Pm-3m BaZrO3 (100) on top of I-42m Cu2CdSnTe4 (001) by r2SCAN+rVV10 with HSE06 band edges => valence band offset Ev(BaZrO3) − Ev(Cu2CdSnTe4) -2.12 eV, conduction band offset Ec(BaZrO3) − Ec(Cu2CdSnTe4) 2.05 eV
Ta/ZnS (001) Schottky junction by r²SCAN => specific interfacial energy 0.12 J/m²
F-43m BeTe(110) on P41212 SiO2(100) by r2SCAN+rVV10 with HSE06 band edges => valence band offset Ev(BeTe) − Ev(SiO2) 3.01 eV, conduction band offset Ec(BeTe) − Ec(SiO2) -2.16 eV
Fm-3m AgBr(111) on P-3m1 Pd3P2S8(0001) by r2SCAN+rVV10 => ideal work of separation (W_sep) 0.53 J/m², shortest interatomic distance across the interface 2.62 Å, interface dipole 0.38 eV